DFT results

We ran HSE06 on the (110) surface of RuCoGaGe (F-43m) (6.2 Å film) (remark: doubtful: it includes the strain energy of another functional's geometry) and found that its surface energy is 1.44 J/m².
We ran PBEsol on a Ga_Sn center (site 2 of 2) in SnSi2Ge3 (Pmm2) (1 out of 8) and found that its theoretical gap between filled and empty levels is 0.000 eV.
When a Cd_Au center in TiAu2 (I4/mmm) (1 out of 18) is calculated with LDA, the density of states within about 0.4 eV of the Fermi level is 0.874 states/eV per atom, the spin polarisation near the Fermi level is 12.14 %, the net spin moment of the cell is 2.356 μB and the largest spin moment on one atom is 0.248 μB.
We ran PET-OMAD-S (machine-learned potential) on a Va_Ir^{×} center in Ba2IrO6 (P63mc) (54 atoms per supercell, pure elements as reference) and found that its formation energy is 10.32 eV.
When a Sb_Te center in KAuTe (P63/mmc) (1 out of 8) is calculated with r2SCAN (remark: doubtful), the net spin moment of the cell is 0.331 μB and the largest spin moment on one atom is 0.038 μB.
When a Sb_P center (site 2 of 5) in BeP2 (C2/c) (with 6.25% antimony) is calculated with HSE06, the theoretical widest gap near the Fermi level is 1.391 eV and the theoretical gap between filled and empty levels is 1.391 eV.
When KRhSe2 (11-20) (R3m) (7.7 Å thick film) is calculated with r2SCAN, the mean distance to the nearest neighbour is 2.609 Å, the distance between the film's outermost nuclei is 6.775 Å and the shortest distance between two atoms is 2.369 Å.
When a neutral Ag vacancy in MgAgF4 (P21/c) (24-atom cell) is calculated with HSE06, the density of states within about 0.4 eV of the Fermi level is 0.124 states/eV per atom.
When La2Sc2Ge2N (100) (I4/mmm) (10.9 Å thick film) is calculated with PBEsol, the surface energy is 1.43 J/m².
When a Va_Sr^{×} center in SrGeF6 (R-3) (supercell of 32 atoms) is calculated with DD-PBE0, the theoretical widest gap near the Fermi level is 9.035 eV, the theoretical gap between filled and empty levels is 1.080 eV, the net spin moment of the cell is 2 μB and the largest spin moment on one atom is 0.277 μB.
We ran r2SCAN on a P_S center (next to 1 Cd and 3 Mg) in Mg2Cd3S3Se2 (Cm) (1 out of 9) and found that its net spin moment of the cell is 1 μB and its largest spin moment on one atom is 0.450 μB.
We ran r2SCAN on MgYPd (P-62m) and found that its density of states within about 0.4 eV of the Fermi level is 0.717 states/eV per atom.
We ran vdW-DF3-opt1 on HfMo2Ga2 (P4/mbm) and found that its theoretical band gap is 0.00 eV.
We ran PBEsol on HfGeSe (100) (P4/nmm) (11.1 Å thick film) and found that its work function is 4.34 eV.
When MgS (P42/mnm) is calculated with SOGGA, the formation energy is -1.31 eV per atom. Experiment gives MgS (Fm-3m) a formation enthalpy of -346 kJ/mol (298.15 K).
When Ba2Mg6In (100) (C2/m) (15.9 Å thick film) is calculated with PBEsol, the work function is 2.73 eV.
When a Va_Ti^{×} center in TiRhCu4 (F-43m) (24 atoms per supercell, pure elements as reference) is calculated with r2SCAN, the formation energy is 3.58 eV.
When Zr2TiPd2Ni2As4 (P1) is calculated with r2SCAN+rVV10, the theoretical gap between filled and empty levels is 0.000 eV.
When La5PdCu2 (Fmmm) is calculated with r2SCAN, the density of states within about 0.4 eV of the Fermi level is 1.145 states/eV per atom.
When CaPtH4 (100) (Immm) (7.7 Å thick film) is calculated with HSE06, the theoretical smallest direct gap is 2.615 eV.
We ran r2SCAN on Ni4Cu3 (I4/mmm) and found that its density of states within about 0.4 eV of the Fermi level is 0.854 states/eV per atom, its spin polarisation near the Fermi level is -64.29 % and its largest spin moment on one atom is 0.679 μB.
When a Mg_In center in La3RuIn (R3c) (1 out of 6) is calculated with r2SCAN, the substitution energy is 1.38 eV.
When a Pt_Sn center in RuSn2 (I4/mcm) (1 out of 16) is calculated with PBEsol, the density of states within about 0.4 eV of the Fermi level is 0.661 states/eV per atom.
When a Ga_Cd center in MgCd3Te4 (P-43m) (1 out of 12) is calculated with r2SCAN (remark: doubtful), the net spin moment of the cell is 0.500 μB and the largest spin moment on one atom is 0.126 μB.
We ran mTASK on a Ge_Sb center in BaSrSbI (R3m) (1 out of 7) and found that its net spin moment of the cell is 1 μB and its largest spin moment on one atom is 0.343 μB.
We ran CHGNet 0.3.0+D3(BJ) (machine-learned potential) on Rb2VF2Cl4 (C2/m) and found that its bulk modulus is 15 GPa.
We ran r2SCAN on Sc4NbCo5 (P4/mmm) and found that its volume is 15.3 Å³ per atom.
We ran rev-vdW-DF2 on Ga6Al2N7P (P3m1) and found that its density of states within about 0.4 eV of the Fermi level is 0.051 states/eV per atom.
We ran LDA on a Sc_Ti center (site 2 of 2) in Ti4InC2P (P-6m2) (1 out of 16) (remark: doubtful: it includes the strain energy of another functional's geometry) and found that its substitution energy is 0.41 eV.
We ran PBEsol on Ti5InBi2 (I4/mcm) and found that its volume is 19.0 Å³ per atom.
When CsGaSe2 (001) (C2/c) (11.3 Å thick film) is calculated with HSE06, the theoretical band gap is 3.30 eV.
We ran PBEsol on a N_As center (site 6 of 6) in In5GaAs6 (P3m1) (1 out of 18) and found that its substitution energy is 1.03 eV.